Simulation summary

SrPtWO6 (space group P312), (11-20) surface, 10.5 Å film by DFT-PBEsol (remark: doubtful: a missing or small moment may come from starting with too little spin, or none) → CBM depth below vacuum 5.5 eV